Simulation summary

With ωB97M-V//ωB97X-D3(BJ), we obtain for the gas-phase dissociative ionization e⁻ + Sc(NH2)(NEtMe)2 → Sc(NEtMe)2 + NH2⁺ + 2 e⁻ (remark: not checked against measurements) a thermochemical threshold energy at 0 K of 15.49 eV.
Calculations on the gas-phase dissociative electron attachment e⁻ + Mg(OH)(dmap) → Mg(dmap)⁻ + OH (dmap: 1-dimethylamino-2-propoxo) with ωB97M-V//ωB97X-D3(BJ) (remark: not checked against measurements) yield a thermochemical threshold energy at 0 K of 4.23 eV.